Calculated properties

## TiN (100), bare, butylsilane adsorbed, 1.16 nm² of surface per supercell
transition-state theory on rev-vdW-DF2//r2SCAN+rVV10 results
remark: not checked against measurements
Arrhenius parameter Ea of molecular desorption at 250 °C: 0.87 eV
decadic logarithm of the molecular desorption rate constant in s⁻¹ at 150 °C: 9.2
decadic logarithm of the molecular desorption rate constant in s⁻¹ at 250 °C: 11.2
decadic logarithm of the molecular desorption rate constant in s⁻¹ at 350 °C: 12.5

## a free-standing (-101) film of 5 cation layers cut from monoclinic (P21/c) Hf0.5Zr0.5O2, Hf and Zr in alternate planes, bare
HSE06 on r2SCAN+rVV10 geometries results
remark: not checked against measurements
surface energy (mean of both faces): 1.41 J m⁻²
energy difference E − Em (m: bulk monoclinic P21/c phase): 614.5 meV per cation
abs(E_vac(top face) − E_vac(bottom face)): 0.04 eV

## the reaction SiH3SiHSiH3* → SiH3SiH* + SiH3* on Ni/Si-terminated NiSi(111)
rev-vdW-DF2 results
remark: this method missed its lab check; an earlier saddle may be higher
energy barrier for the surface reaction from the adsorbed initial state: 0.48 eV

## Al3Sc (Pm-3m), random distribution of Sc on the Al sublattice, c = 2.9/100 per lattice site, or 4% relative to Al sites only
GGA-PBEsol results
root-mean-square displacement of atoms from their ideal lattice positions: 0.04 Å
largest principal strain against the perfect crystal at equal volume (in any cell, uncertain by up to 2 points): 0.1 %

## wurtzite GaN (P63mc), Ge on N's site, charge +2, spin 3/2, about C3v symmetry, nucleus: N with 4 Ga at 1.90 to 1.97 Å, 3.25 Å from the atom with the most spin, mean of 6 alike
r2SCAN on HSE06 geometries results
¹⁴N NQCC: 0.44 MHz
Voronoi spin population of the atom: 0.087 electrons

## amorphous organosilicate dielectric (SiCOH) averaging 0.33 methyl groups per silicon atom (simulated as Si30C10O55H30), reaction Si-O + H2O → Si-OH + H-O of one molecule with one Si-O bond, site selected for a low-energy activated complex, Si–O distance 1.64 Å, first shell of 3 O and 1 C for the attacked Si and 2 Si for the leaving O, Si–O–Si = 124°
r2SCAN+rVV10 results
remark: barely checked against measurements; the glass is a bond-switching model; probably about 0.2 eV too low, to judge by coupled cluster on molecules
energy of the transition state with respect to the separated reactants (free molecule and glass): 0.59 eV
reaction barrier measured from the molecule's most stable state beside the bond: 1.08 eV

## I substituting for one Si atom at a depth of 2.5 Å in Si-terminated tetragonal MoSi2(112)
rev-vdW-DF2 results
remark: this method missed its lab check on pure metals; metastable, as a structure with a displaced host atom lies lower
I_Si defect formation energy with chemical potentials fixed by gas-phase HI minus ½ H2 for I and the elemental solid for Si: 3.61 eV
segregation energy relative to the equivalent site 4.4 Å below the surface (negative if this site is favored): 0.03 eV

## gas-phase dissociative electron attachment e⁻ + SiF(OMe)2 → Si(OMe)2 + F⁻
PBE0-D3(BJ)//ωB97X-D3(BJ) results
remark: not checked against measurements
thermodynamic energy threshold E_thr at 0 K: 1.31 eV

## amorphous In-Ga-Zn-O (In:Ga:Zn = 1:4:1), O atom (neighbours Ga at 1.88 Å (which has 5 O), Ga at 1.89 Å (4 O), Ga at 1.90 Å (3 O); 2.93 Å from the defect) at an O vacancy (charge +1; the missing O was bonded to 1 In and 2 Ga; nearest metals Ga at 1.8 Å, Ga at 2.0 Å, In at 3.1 Å, Ga at 3.2 Å and Zn at 3.3 Å)
HSE06 on r2SCAN geometries results
remark: not checked against measurements; a learned potential made the glass; this form is never the stable one in HSE06
Fermi contact coupling A_iso of ¹⁷O: -63.1 MHz
principal ¹⁷O HFCC (smallest in magnitude): -54.8 MHz
principal ¹⁷O hyperfine coupling constant of intermediate magnitude: -55.2 MHz
principal value of A(¹⁷O) with the largest magnitude: -79.4 MHz

## gaseous InMe2(NHMe), name: dimethyl(methylamido)indium
binary-encounter-Bethe (BEB) theory on Hartree-Fock orbitals with an ωB97M-V threshold results
remark: not checked against measurements
maximum total electron ionization cross section σ_max: 15.7 Å²
electron energy at which the ionization cross section peaks: 75 eV

## gas-phase dissociative electron attachment e⁻ + ZnEt(NHtBu) → Zn(NHtBu) + C2H5⁻
ωB97M-V//ωB97X-D3(BJ) results
remark: not checked against measurements
thermodynamic energy threshold E_thr at 0 K: 3.26 eV

## clean RuAl(110) slab, Cl atom (bonded to S, and to Ru of the surface) of intact adsorbed SOCl2, areal coverage of 1.00 per square nanometer
PBEsol ΔSCF on r2SCAN+rVV10 geometries results
remark: not checked against measurements; partly dissociated, with a bond stretched by over 18%; at best metastable, as a reacted form is lower
Cl 2p3/2 CLS vs. S-bonded Cl in gas-phase SOCl2 (WF of the adsorbate-free surface added): -3.49 eV